| Formula | Symmetry | Theory | Result |
|---|---|---|---|
| Ba2Nb4O7 | I4/mmm | r2SCAN | calculated band gap 0.00 eV |
| Ni4O16VW3 | P2, #3 | r2SCAN | largest local moment 1.70 Bohr magnetons; min(E_non-FM) − E_FM -6 meV per magnetic atom |
| N5Nb2Ti2 | Cmcm, #63 | PBEsol, with faces that a learned potential relaxed and DFT didn't | E_form of a 5 nm particle from MLFF-relaxed slabs not re-relaxed in DFT -1.270 eV per atom |
| BiRuS | Pc, #7 | r2SCAN | cell volume per atom 19.7 Å^3/atom |